Computed values

Within rev-vdW-DF2, interstitial O at the coincidence interface of Pnma NiSi(010) with two sheets of graphene (one solute atom per 1.13 nm², matched at 4:21 surface cells, rotated by 12.6°, graphene strained by 2.4% and 1%) (remark: not checked against measurements; an idealized interface, with no sites tried inside the graphene) is found to have a segregation energy from its most stable form, which pushes one Ni off its site into an interstice, in bulk NiSi (negative if bound) (most stable site) of -3.28 eV.